First-principles data

Cu3 Hg2 Zn1 in P-3m1 by PET-OMat-S (machine-learned potential) → formation energy 0.1 eV/atom
InGaAlVAs4 in Pm by DFT-HSE06 → theoretical E$_{g}$ 1.2 eV
C5 Hf3 N1 V3 in P4/mmm by DFT-HSE06 (remark: doubtful) → spin polarization P close to the Fermi level 47.96 %
Cu1 Sc1 Te2 in P-42$_{1}$m by DFT-HSE06 (remark: without LO-TO splitting) → top zone-centre optical mode 231 1/cm
Al2 Co2 Ti1 in I4/mmm by DFT-PBEsol → lattice parameter a 2.751 Å, c-axis lattice parameter 17.17 Å, crystal density 5.617 g/cm3, average distance from each atom to its closest neighbor 2.500 Å, minimum first-shell coordination distance d$_{min}$ of Co 2.397 Å, largest Co–ligand distance in the first coordination shell 2.937 Å
TiVGe in I4/mmm, -0.5% uniaxial strain along [100] by DFT-PBEsol → density of states N(E) averaged over approximately E$_{F}$ ± 0.2 eV 0.564 states/eV per atom, total energy per atom referenced to zero strain 0.046 meV per atom, uniaxial tensile stress (negative in compression) -0.191 GPa
InGa5AlAs7 in R3m by DFT-r2SCAN → hole eff. mass (directional harmonic avg.) 0.181 mₑ
Ga2 In1 P3 in Cmc2$_{1}$ by DFT-PBEsol → theoretical E$_{g}$ 1.1 eV
TaN in Pm-3m by optPBE-vdW → density of states N(E) averaged over approximately E$_{F}$ ± 0.2 eV 0.758 states/eV per atom
Cu1 Hf4 Sc1 in P4/mmm by DFT-PBEsol → basal-plane ρλ 12.19 10⁻¹⁶ Ω m², (ρλ)_c 21.34 10⁻¹⁶ Ω m², Hill-averaged Poisson ratio 0.303, polycrystalline longitudinal sound velocity 3.697 km/s, polycrystalline shear wave velocity 1.965 km/s, Debye temperature from elastic constants 240.5 K
SnBr2I2 in C2/c by r2SCAN+D3(BJ) (remark: without LO-TO splitting) → top zone-centre optical mode 263 1/cm
Ba1 Mg2 O3 in Immm by DFT-r2SCAN (remark: without LO-TO splitting) → top zone-centre optical mode 532 1/cm
Al3 Mo2 Pt2 Ti1 in P4mm by MACE-MPA-0 (machine-learned potential) → formation energy -0.6 eV/atom
ScAgCd2 in Fm-3m by DFT-HSE06 → bulk modulus B 74 GPa
NiAs-type IrSn in P6$_{3}$/mmc, (11-20) in-plane biaxial strain of +1.5% by SOGGA → lowest zone-center optical phonon frequency (negative if imaginary) 106.1 1/cm
Mo1 Pd2 in I4/mmm by TM → formation energy 0.1 eV/atom
GeSi3 in P3m1, +2.4% biaxial strain in the (0001) plane, other dimensions held by ωB97X → theoretical E$_{g}$^dir 5.269 eV
In3GaP3As in Amm2, +3% biaxial strain in the (001) plane by SevenNet-0 (machine-learned potential) (remark: without LO-TO splitting) → top zone-centre optical mode 306 1/cm
C1 Lu2 S1 in P6$_{3}$/mmc by vdW-DF-cx → average volume per atom 17 Å3/atom
Al3 Rh2 Ta1 in P4/mmm by DFT-HSE06 → density of states N(E) averaged over approximately E$_{F}$ ± 0.4 eV 0.261 states/eV per atom, largest normal-mode wavenumber at the simulation cell's Brillouin-zone center 414.3 1/cm
Hf1 Mo1 Nb2 in Immm by r2SCAN+SOC → average volume per atom 18 Å3/atom
Ga1 Na1 O4 Zn2 in I-42m, (110) in-plane biaxial strain of +2% by DFT (LDA) → total energy per atom referenced to zero strain 4.477 meV per atom, ⟨σ$_{∥}$⟩ (tension positive) 3.125 GPa
Al1 Au3 Ga2 Se6 in C2/m by DFT-PBEsol → Hill-averaged shear modulus G$_{H}$ 15.26 GPa, polycrystalline Young's modulus (Hill) 42.40 GPa, largest normal-mode wavenumber at the simulation cell's Brillouin-zone center 318.1 1/cm, ΔE$_{mix}$ vs. R-3m AuAlSe$_{2}$ and R-3m AuGaSe$_{2}$ 0.969 meV per atom, Hill-averaged Poisson ratio 0.390, polycrystalline longitudinal sound velocity 3.380 km/s
silver tetracyanoborate in P-43m, +1.5% [111] uniaxial strain by DFT-PBEsol → static ε$_{r}$ 3